First-principles data

Q: What does rev-vdW-DF2 give for HCOOH adsorbed on Rh(211) precovered with 1.7 acac per nm² (1.78 nm² cell, acac: acetylacetonate)?
A: The net Bader charge of the adsorbate is -0.02 e, the ΔWF on adsorption is -0.21 eV and the highest harmonic vibrational frequency of the adsorbate is 3009 cm^-1.

Task: estimate the rev-vdW-DF2 result for Zn(C2H5)2 adsorbed on the Mo(110) surface precovered with 5.3 × 10^14 Br atoms/cm² (1.12 nm² of surface per periodic cell) (remark: the layer rearranges into a higher form than its reference, and a lower one may exist).
Answer: net Bader charge of the adsorbate -0.26 e, ΔWF on adsorption -0.20 eV and highest harmonic vibrational frequency of the adsorbate 3001 cm^-1

Q: What does rev-vdW-DF2 give for IrCl(CO)3 adsorbed on the Ir(111) surface precovered with 7.8 × 10^14 O atoms/cm² (1.03 nm² of surface per periodic cell)?
A: The net Bader charge of the adsorbate is 0.02 e, the ΔWF on adsorption is -0.31 eV and the highest harmonic vibrational frequency of the adsorbate is 2077 cm^-1.

Task: estimate the rev-vdW-DF2 result for Ni(PF3)4* on Ni/Si-terminated NiSi(111) precovered with 3.9 CH3/nm² (1.54 nm² of surface per periodic cell).
Answer: net Bader charge of the adsorbate -0.07 e, ΔWF on adsorption 0.06 eV and highest harmonic vibrational frequency of the adsorbate 897 cm^-1